Computed values

compound & space group & method & stiffness constant D in the magnon dispersion E = Dq² [meV Å²] & exchange stiffness [pJ/m] \\
\hline
KSiF$_{6}$ & No. 166 & r²SCAN & 173 & 0.65 \\
CaZrRuO$_{6}$ & No. 163 & r²SCAN & 324 & 2.2 \\
CrSeS & P21/m & r²SCAN & 428 & 6.9 \\
BaSrMgNbO6 & F-43m & r²SCAN & 557 & 1.7 \\
KNiTc$_{2}$O$_{8}$ & No. 12 & r²SCAN & 362 & 0.76 \\
BaMnAsO$_{6}$ & No. 149 & r²SCAN & 307 & 2.0 \\
Sr$_{2}$MnCrO$_{6}$ & No. 123 & r²SCAN & 1250 & 4.5 \\
Co$_{2}$Te$_{3}$ & No. 167 & r²SCAN & 730 & 5.4 \\